Calculated properties

According to HSE06 (partly with r²SCAN force constants) + T-matrix and Boltzmann transport, substitutional Zr on the Si site (Zr$_{\mathrm{Si}}$) in 3C-SiC (No. 216) (defect conc. 1E20/cm³, charge 0) (remark: the same calculation in r2SCAN missed its lab check; may not be converged in the phonon mesh; from a small supercell, whose images affect the defect strongly) has a κ$_{ph}$ at 300 K for a 20 nm phonon-boundary scattering length of 31.1 W m-1 K-1, a κ$_{ph}$ at 300 K for a 100 nm phonon-boundary scattering length of 67.7 W m-1 K-1 and a κ$_{ph}$ at 300 K for a 1000 nm phonon-boundary scattering length of 107 W m-1 K-1.